DFT results

anatase TiO2 with 1 Dy for Ti and 1 interstitial H in 8 formula units, lowest arrangement found, stress-free by r²SCAN+rVV10 (remark: this method missed its lab check; these methods wrongly put other TiO2 phases below rutile) => total-energy difference (this phase minus rutile) 2.2 meV per formula unit